V$_{3}$Ti$_{3}$N [Fd-3m] was studied in r²SCAN, where its zz component of the Ti electric-field-gradient tensor in its principal axis system equals -3.35 ×10²¹ V/m², its asymmetry parameter η of the Ti EFG tensor equals 0.41, its absolute value of eQV_zz/h at the titanium nucleus equals 20.0 MHz, its highest nuclear quadrupole resonance frequency of titanium equals 4.22 MHz, its zz component of the N electric-field-gradient tensor in its principal axis system equals 0.19 ×10²¹ V/m² and its asymmetry parameter η of the N EFG tensor equals 0.00. Cu3CoF8 [P1] was studied in r²SCAN+U, where its electron m* at 3° relative to [1−10] equals 3.0 m_e and its electron effective mass at 22° from the a axis equals 23 m_e. Within r²SCAN+rVV10, AuBiK$_{2}$Cl$_{6}$ [P1] is found to have a hole effective mass m$_{h}$* at 9° from the b* axis of 1.1 m_e, a m* of holes at 9° from the c-axis of 4.8 m_e and a hole mass 5° off the a-axis of 9.3 m_e. Na3Tl2US6 [C2/m] was studied in r²SCAN, where its average volume per atom equals 24.1 Å3/atom. Within r²SCAN, SnZr$_{3}$O [Cmcm] is found to have a mean net atomic charge of Zr from Bader analysis of 1.09 e, a mean net atomic charge of Sn from Bader analysis of -1.77 e and a mean net atomic charge of O from Bader analysis of -1.50 e. Na5AuAs2 [R-3m] was studied in r²SCAN, where its distance to the convex hull equals 0.0 meV per atom, its energy of cohesion equals 2.39 eV/atom, its calculated density equals 4.12 g/cm³ and its SOC-corrected formation energy equals -0.571 eV/atom. DyKGe$_{2}$O$_{6}$ [C2/c] was studied in HSE06 (remark: 4f levels left out), where its calculated bandgap equals 5.44 eV. SrCa2GeN [P4/mmm] was studied in r²SCAN, where its zz component of the Sr electric-field-gradient tensor in its principal axis system equals -15.1 ×10²¹ V/m², its asymmetry parameter η of the Sr EFG tensor equals 0.00, its absolute value of eQV_zz/h at the strontium nucleus equals 111 MHz, its highest nuclear quadrupole resonance frequency of strontium equals 18.6 MHz, its zz component of the Ca electric-field-gradient tensor in its principal axis system equals -10.1 ×10²¹ V/m² and its asymmetry parameter η of the Ca EFG tensor equals 0.04. HgMgRbBr$_{5}$ [C2/c] was studied in r²SCAN+rVV10, where its rubidium 4p occupation number per atom equals 6.0, its centre of gravity of the occupied Rb 4p states with respect to the top of the valence band equals -9.07 eV, its mercury 5d occupation number per atom equals 10, its centre of gravity of the occupied Hg 5d states with respect to the top of the valence band equals -5.51 eV, its bromine 4p occupation number per atom equals 5.7 and its centre of gravity of the occupied Br 4p states with respect to the top of the valence band equals -1.31 eV. Within r²SCAN, Ni$_{3}$Fe [Pmmn] is found to have a real dielectric function ε$_{1}$(633 nm) of -5.8 and an ε$_{2}$ at 633 nm of 39. Within r²SCAN, Mo$_{4}$EuRb$_{5}$O$_{16}$ [P2/m] is found to have a distance to the convex hull of 0.0 meV per atom, an energy of cohesion of 5.22 eV/atom and a calculated density of 4.33 g/cm³. Within r²SCAN+rVV10, CuRb$_{2}$SbCl$_{6}$ [Fm-3m] is found to have a zz component of the Rb electric-field-gradient tensor in its principal axis system of 0.00 ×10²¹ V/m², a zz component of the Cu electric-field-gradient tensor in its principal axis system of 0.00 ×10²¹ V/m², a zz component of the Sb electric-field-gradient tensor in its principal axis system of 0.00 ×10²¹ V/m², a zz component of the Cl electric-field-gradient tensor in its principal axis system of 13.5 ×10²¹ V/m², an asymmetry parameter η of the Cl EFG tensor of 0.00 and an absolute value of eQV_zz/h at the chlorine nucleus of 26.7 MHz. Within r²SCAN, Ga$_{6}$Fe$_{6}$Ca [Immm] is found to have a ρ × λ (worst axis) of 20.6 ×10⁻¹⁶ Ω m². Within r²SCAN, kotoite (Mg$_{3}$B$_{2}$O$_{6}$) is found to have a shear modulus of 86.2 GPa, a Young's modulus of 213 GPa, a Poisson ratio of 0.24, a calculated density of 3.10 g/cm³, a bulk modulus under hydrostatic loading of 134 GPa and a universal anisotropy index A^U of 0.29. Measurements on it find a density of 3.04 g/cm³ (kotoite). ErPbNaCl$_{6}$ [P-31c] was studied in HSE06 (remark: 4f levels left out), where its calculated bandgap equals 4.99 eV. V$_{2}$URbO$_{8}$ [P-3m1] was studied in r²SCAN+U, where its calculated bandgap equals 2.07 eV. Within r²SCAN+rVV10, rock-salt LaTe [Fm-3m] is found to have a real dielectric function ε$_{1}$(633 nm) of 0.22 and an ε$_{2}$ at 633 nm of 4.5. Within r²SCAN, SrLiB$_{3}$S$_{6}$ [Cc] is found to have an absolute value of eQV_zz/h at the strontium nucleus of 19.1 MHz and a highest nuclear quadrupole resonance frequency of strontium of 3.06 MHz. Within HSE06, LaUO2Cl2 [P4mm] is found to have a calculated bandgap of 2.04 eV. CuRh [Pmmn] was studied in r²SCAN, where its L* value equals 86, its a* value equals 1, its b* value equals 1 and its CIELAB chroma equals 2. CoTaY [P4/nmm] was studied in r²SCAN, where its C11 equals 196 GPa, its C12 equals 93.2 GPa, its C13 equals 79.0 GPa, its C33 equals 153 GPa, its C44 equals 37.4 GPa and its C66 equals 54.6 GPa. Within r²SCAN, Pd4AuSe8 [F-43m] is found to have a spectral reflectance R(λ) at 450 nm of 48 %, a spectral reflectance R(λ) at 550 nm of 53 %, a spectral reflectance R(λ) at 633 nm of 52 % and a spectral reflectance R(λ) at 650 nm of 52 %. Within HSE06, PdGeTeO6 [P-31c] is found to have a calculated min. direct gap of 3.45 eV. SnY$_{5}$Se$_{4}$ [I4/m] was studied in r²SCAN+rVV10, where its Y–Se nearest-neighbor distance equals 2.90 Å and its Y–Sn nearest-neighbor distance equals 2.92 Å. Within r²SCAN+U+rVV10, MnTl$_{2}$LiBr$_{6}$ [P2$_{1}$/c] is found to have a thallium 6s occupation number per atom of 2.0, a centre of gravity of the occupied Tl 6s states with respect to the top of the valence band of -3.28 eV, a thallium 6p occupation number per atom of 0.8, a manganese 3d occupation number per atom of 5.1, a centre of gravity of the occupied Mn 3d states with respect to the top of the valence band of -3.97 eV and a bromine 4p occupation number per atom of 5.4. Within r²SCAN+rVV10, Th$_{2}$Tl$_{3}$LiTe$_{6}$ [C2/m] is found to have a mean net atomic charge of Li from Bader analysis of 0.91 e, a mean net atomic charge of Tl from Bader analysis of 0.49 e, a mean net atomic charge of Th from Bader analysis of 2.03 e and a mean net atomic charge of Te from Bader analysis of -1.07 e. Within r²SCAN, PtRh$_{6}$Mo$_{2}$ [Fmmm] is found to have a zz component of the Mo electric-field-gradient tensor in its principal axis system of 2.04 ×10²¹ V/m², an asymmetry parameter η of the Mo EFG tensor of 0.59, an absolute value of eQV_zz/h at the molybdenum nucleus of 1.09 MHz and a highest nuclear quadrupole resonance frequency of molybdenum of 0.308 MHz. Within r²SCAN+rVV10, SnSb3 [Pmm2] is found to have a visible transmittance T$_{vis}$ at a film thickness of 10 nm of 12 %, a spectral width of the hyperbolic regime of 0.00 eV and an average interband dielectric loss factor ε″ over the 800–2500 nm band of 58. Within r²SCAN, Sn$_{2}$NbZr$_{3}$C$_{2}$ [P3m1] is found to have a Nb–C nearest-neighbor distance of 2.24 Å, a Zr–C nearest-neighbor distance of 2.30 Å, a Nb–Sn nearest-neighbor distance of 2.98 Å and a Zr–Sn nearest-neighbor distance of 3.09 Å. SnInScI$_{6}$ [P312] was studied in r²SCAN+rVV10, where its absolute value of eQV_zz/h at the indium nucleus equals 1.73 MHz, its highest nuclear quadrupole resonance frequency of indium equals 0.288 MHz, its zz component of the Sn electric-field-gradient tensor in its principal axis system equals 0.33 ×10²¹ V/m², its asymmetry parameter η of the Sn EFG tensor equals 0.00, its zz component of the I electric-field-gradient tensor in its principal axis system equals -24.6 ×10²¹ V/m² and its asymmetry parameter η of the I EFG tensor equals 0.12. Within r²SCAN+rVV10, PuInCl$_{5}$ [C2/c] is found to have a magnetization of 0.23 T. Sr2Ir4SnSb3 [P-4m2] was studied in r²SCAN, where its N(E$_{F}$) including spin-orbit coupling equals 0.40 per eV per atom.